Q: What does r²SCAN give for Hf₆Ge (hafnium germanide) (C2/m, No. 12)?
A: The theoretical VBM–CBM gap is 0.0 eV.

Q: What does r²SCAN give for Zr₂GeO₆ (P2₁/c, No. 14)?
A: The theoretical VBM–CBM gap is 4.6 eV.

Task: estimate the r²SCAN+rVV10 result for GaSiAsO₅ (C2/c, No. 15).
Answer: theoretical VBM–CBM gap 4.0 eV

Q: What does r²SCAN give for the Pd-Ag-Ga compound PdAgGa₂ (P4₂/mnm, No. 136)?
A: The theoretical VBM–CBM gap is 0.0 eV.

Task: estimate the HSE result for Rb₄Pd₂O(AsO₄)₂ (P4₂/m, No. 84).
Answer: theoretical VBM–CBM gap 3.0 eV

Task: estimate the r²SCAN result for the Nb-Al compound Nb₇Al (Pm-3, No. 200) (no spin).
Answer: theoretical VBM–CBM gap 0.0 eV

Task: estimate the r²SCAN+rVV10 result for Pt2TeSe4 (P-1) (no spin).
Answer: theoretical VBM–CBM gap 0.2 eV

Task: estimate the r²SCAN result for Cu₂RuO₅ (copper ruthenium oxide) (Immm, No. 71).
Answer: theoretical VBM–CBM gap 0.0 eV

Q: What does r²SCAN give for LaGaO₃ (lanthanum gallium oxide) (P2₁/m, No. 11)?
A: The theoretical VBM–CBM gap is 3.8 eV.
When LaGaO3 (orthorhombic perovskite, Pnma) is measured, the band gap is 4.4 eV.

Q: What does r²SCAN give for Ca₅P₈ (calcium phosphide) (C2/m, No. 12)?
A: The theoretical VBM–CBM gap is 1.4 eV.

Q: What does HSE give for Sb₅O₇F₉ (P1, No. 1)?
A: The theoretical VBM–CBM gap is 3.9 eV.

Task: estimate the r²SCAN result for InThMo₂N₅ (indium thorium molybdenum nitride) (P4/mmm, No. 123).
Answer: theoretical VBM–CBM gap 0.0 eV

Task: estimate the r²SCAN+U+rVV10 result for NiGeF7 (I4/m).
Answer: theoretical VBM–CBM gap 0.0 eV

Q: What does HSE give for LiRuO₃ (lithium ruthenium oxide) (R3c, No. 161)?
A: The theoretical VBM–CBM gap is 1.5 eV.

Task: estimate the HSE result for Sr₄PbTe₅ (strontium lead telluride) (I4/m, No. 87).
Answer: theoretical VBM–CBM gap 2.4 eV

Q: What does r²SCAN+U give for FeInHf2O6 (Ibca)?
A: The theoretical VBM–CBM gap is 0.0 eV.

Q: What does G0W0 with spin-orbit coupling give for AgNbO₃ (silver niobium oxide) (I4₁, No. 80)?
A: The theoretical VBM–CBM gap is 3.4 eV.
As measured, AgNbO3 (phase not stated) has a band gap of 2.9 eV.

Q: What does HSE give for AlPO₄ (P-43m, No. 215)?
A: The theoretical VBM–CBM gap is 6.9 eV.
Measurements on AlPO4 (phase not stated) find an optical gap of 8.1 eV.

Q: What does GW (G0W0 from r²SCAN) give for LiSc₄AlS₈ (lithium scandium aluminum sulfide) (F-43m, No. 216)?
A: The theoretical VBM–CBM gap is 2.8 eV.

Q: What does HSE give for Mg₃MoN₄ (magnesium molybdenum nitride) (P2/c, No. 13)?
A: The theoretical VBM–CBM gap is 1.9 eV.

Q: What does r²SCAN give for Hf₃O₄H₄ (C2/m, No. 12)?
A: The theoretical VBM–CBM gap is 1.6 eV.

Q: What does r²SCAN give for the La-V-Cu compound LaV₂Cu₂ (I4/mmm, No. 139)?
A: The theoretical VBM–CBM gap is 0.0 eV.

Q: What does r²SCAN give for wurtzite CdO (P6₃mc, No. 186)?
A: The theoretical VBM–CBM gap is 0.2 eV.
As measured, CdO (Fm-3m) has an optical gap of 2.5 eV (direct).

Task: estimate the r²SCANh result for BaPbO2 (C2/c).
Answer: theoretical VBM–CBM gap 2.8 eV